{"formula": "gas-phase reaction TiCl3(acac) → TiCl2(acac) + Cl", "case": "acac: acetylacetonato", "xc": "ωB97M-V//PBE0-D3(BJ)", "bond dissociation enthalpy, ΔH_298 [kJ mol⁻¹]": 278.7, "ΔG_rxn at 298 K and 1 bar [kJ mol⁻¹]": 239, "ΔG_rxn at 500 K and 1 bar [kJ mol⁻¹]": 211, "ΔG_rxn at 700 K and 1 bar [kJ mol⁻¹]": 184}
{"formula": "gas-phase reaction Hf(NMe2)3(NEt2) → Hf(NMe2)2(NEt2) + NMe2", "xc": "ωB97M-V//PBE0-D3(BJ)", "remark": "not checked against measurements", "bond dissociation enthalpy, ΔH_298 [kJ mol⁻¹]": 398.1, "ΔG_rxn at 298 K and 1 bar [kJ mol⁻¹]": 339, "ΔG_rxn at 500 K and 1 bar [kJ mol⁻¹]": 299, "ΔG_rxn at 700 K and 1 bar [kJ mol⁻¹]": 258}